Computed values

Task: estimate the r²SCANh result for rhombohedral Li2GeTeO6 [R3].
Answer: net magnetization 0.00 Bohr magnetons per atom

Task: estimate the DFT-r2SCAN result for monoclinic CsScO2 [C2/c].
Answer: crystal density 2.87 g/cc, energy above the convex hull of competing phases 144 meV atom⁻¹ and crystal binding energy relative to isolated atoms 5.34 eV/atom

Task: estimate the DFT-r2SCAN result for tetragonal GdYSc4Al4 [P-4n2].
Answer: crystal density 3.90 g/cc, energy above the convex hull of competing phases 31 meV atom⁻¹, crystal binding energy relative to isolated atoms 4.24 eV/atom and total density of states (TDOS) at EF 0.56 per eV per atom

Task: estimate the PBEsol+DMFT at 600 K, paramagnetic result for hollandite-type RbCr4O8.
Answer: mass enhancement m*/m from DFT+DMFT 5.8, Sommerfeld constant per formula unit calculated within DMFT 111.1 mJ/(mol K²), max. local √⟨m_z²⟩ (DMFT) 2.53 μB, largest dynamically screened local magnetic moment along a single axis in the paramagnetic phase (DMFT) 2.2 μB and DMFT gap in the paramagnetic phase 0.0 eV

Q: What does DFT-HSE06 give for trigonal Li3LaBi2 [P-3m1]?
A: The calculated minimum direct energy gap is 1.07 eV.

Task: estimate the DFT-r2SCAN result for VMnP [Pnma].
Answer: net magnetization 0.00 Bohr magnetons per atom

Task: estimate the DFT-HSE06 result for monoclinic Rb2CuSbSe4 [P2_1/m].
Answer: calculated minimum direct energy gap 1.48 eV

Task: estimate the r²SCAN+rVV10 result for monoclinic Ag2HgO2 [C2/c] (NM calculation).
Answer: crystal density 9.21 g/cc and crystal binding energy relative to isolated atoms 2.74 eV/atom

Task: estimate the DFT-PBE result for Li3BiO4 [P2/c].
Answer: crystal density 5.73 g/cc, energy above the convex hull of competing phases -30 meV atom⁻¹ and crystal binding energy relative to isolated atoms 4.01 eV/atom

Q: What does DFT-PBE give for tetragonal Mn2VF6 [P4_2/mnm]?
A: The highest magnetic moment on any atom is 4.17 μB, the saturation magnetization is 0.00 T and the energy change from FM to the most stable non-FM ordering is -42.4 meV per magnetic atom.

Q: What does DFT-r2SCAN give for cubic Pa6Rh16Si7 [Fm-3m]?
A: The ΔEf is -0.98 eV/atom.

Task: estimate the DFT-r2SCAN result for La2CuScO6 [P21/c].
Answer: net magnetization 0.00 Bohr magnetons per atom

Q: What does PBEsol+DMFT at 600 K with a fixed double counting, paramagnetic give for tetragonal CuMnS2 [I-42d] (double counting: fixed, kelvin: 600)?
A: The DMFT gap in the paramagnetic phase is 0.0 eV, the largest dynamically screened local magnetic moment along a single axis in the paramagnetic phase (DMFT) is 4.1 μB and the max. local √⟨m_z²⟩ (DMFT) is 4.24 μB.

Q: What does DFT-r2SCAN give for trigonal TlAuF4 [P3_1]?
A: The crystal density is 7.11 g/cc, the energy above the convex hull of competing phases is 64 meV atom⁻¹ and the crystal binding energy relative to isolated atoms is 3.04 eV/atom.

Task: estimate the an optimally tuned hybrid (PBE-based) result for tetragonal BiOI [P4/nmm].
Answer: SR exact-exchange weight from optimal tuning 34.3 % and second central moment of the Wannier function used in the tuning procedure 3.28 Å²

Task: estimate the r²SCANh result for trigonal BaFeO3 [P-3m1].
Answer: r2SCANh band gap 1.88 eV and difference between the direct and fundamental band gaps (r2SCANh) 0.06 eV